First-principles data

| Formula | Space group | System | Method | IP [eV] |
|---|---|---|---|---|
| Ga4AlPSb4 | Imm2 | (100) surface, 8.5 Å film | PBEsol | 4.58 |